DFT results

InSnCrCl6 (space group P3, trigonal) / rVV10 / highest spin magnetic moment among all atomic sites: 2.706 μ_B
chalcopyrite silver indium telluride, (100)-plane biaxial strain: +1%, cell clamped out of plane / DFT-PBEsol / E_strain: 1.880 meV/atom / mean biaxial stress (tension positive): 0.903 GPa